PBEsol predicts that NbZrN (P4/nmm) has a bulk modulus of 201 GPa.
PET-MAD-S 1.6 (machine-learned potential) gives BaPbF₆ (R-3) a bulk modulus of 42 GPa.
PBEsol gives Mg₆S₅Te (Cm) a bulk modulus of 52 GPa.
PBEsol gives LaWO4 (Cmmm) a bulk modulus of 173 GPa.
PET-OMat-S (machine-learned potential) predicts that BeHgZn2S4 (I-42m) has a bulk modulus of 69 GPa.
PBEsol predicts that Sc2InAlN4 (Cmmm) has a bulk modulus of 209 GPa.
PET-OMat-S (machine-learned potential) gives MoNbV4 (F-43m) a bulk modulus of 194 GPa.
PBEsol predicts that Ca₂MgY₃Te₃Se₃ (Cm) has a bulk modulus of 59 GPa.
PBEsol gives HfRuFe4 (F-43m) a bulk modulus of 175 GPa.
PET-OMat-S (machine-learned potential) gives EuAg₃Ga (I4mm) (remark: doubtful: it relaxed to a cell whose proportions differ from the given one's by over 8%) a bulk modulus of 55 GPa.
PBEsol gives WPt (P4/nmm) a bulk modulus of 298 GPa.
PBEsol gives Zn₃Se₂Te (Imm2) a bulk modulus of 59 GPa.
PET-OMat-S (machine-learned potential) predicts that RuSbAs (Pmn21) has a bulk modulus of 126 GPa.
MACE-MPA-0 (machine-learned potential) gives HfIr2B2 (I4/mmm) a bulk modulus of 264 GPa.
GAM gives RbAgS (P6₃/mmc) a bulk modulus of 27 GPa.
SevenNet-0+D3(BJ) (machine-learned potential) predicts that AlGa₃CO₄ (Cc) has a bulk modulus of 113 GPa.